Simulation summary

With r²SCAN+rVV10, we obtain for C substituting for S in an isolated 2H-MoS₂ monolayer biaxially stretched by 2% a preferred charge state when the Fermi level lies at the middle of the band gap of 0.00 e. With dielectric-dependent range-separated hybrid r²SCAN, we obtain for the cross-layer V_Se–F_Se complex in freestanding single-layer 2H-WSe₂ a preferred charge state when the Fermi level lies at the middle of the band gap of 0.00 e, a stable charge state, max. of 1 e and a lower limit of the stable charge-state range of -1 e. Calculations on substrate-free 1L 2H-WS₂ with one Ge adatom with r²SCAN+rVV10 yield a preferred charge state when the Fermi level lies at the middle of the band gap of 0.00 e.